Calculated properties

Compound & Space group & Case & Theory & Polycrystalline P-wave velocity [km s⁻¹] & Transverse elastic wave velocity in the polycrystal [km s⁻¹] & θ$_D$^el [K] & lab value \\
\hline
YZn$_2$ & Fd$\bar{3}$m & - & MACE-MPA-0 (machine-learned potential) & 4.194 & 2.395 & 296.9 & - \\
B1 cadmium monosulfide & - & - & PET-OMAD-S (machine-learned potential) & 4.532 & 2.429 & 298.8 & CdS (P63mc): longitudinal speed of sound 4.5 km/s (single crystal, 300 K, piezoelectrically active mode), transverse speed of sound 1.8 km/s (300 K), Debye temperature 215 K (from elastic constants, low-temperature limit, T = 0) \\
Cs$_4$SnS$_4$ & P$\bar{4}$3m & - & PET-OMat-S (machine-learned potential) & 2.142 & 1.076 & 104.8 & - \\
CsRbTiCl$_6$ & F$\bar{4}$3m & - & SevenNet-l3i5 (machine-learned potential) & 2.313 & 1.208 & 127.5 & - \\
Ga$_4$SbAs$_3$ & P$\bar{4}$3m & cell parameters taken from In$_4$SbAs$_3$ & PET-OMat-S (machine-learned potential) & 3.513 & 2.459 & 252.1 & - \\
LiCdBi & F$\bar{4}$3m & cell parameters taken from LiMgBi & PBEsol & 3.037 & 1.613 & 181.8 & - \\
NaCl-type stannous sulfide & - & - & PBEsol & 4.462 & 2.518 & 290.8 & SnS (Pnma): longitudinal speed of sound 3715 m/s (ultrasonic pulse echo), transverse speed of sound 1701 m/s (ultrasonic pulse echo); SnS (orthorhombic, Pnma): Debye temperature 270 K (80 K) \\
W3Al & Pm-3n & - & PET-OMAD-S (machine-learned potential) & 5.153 & 2.857 & 382.4 & - \\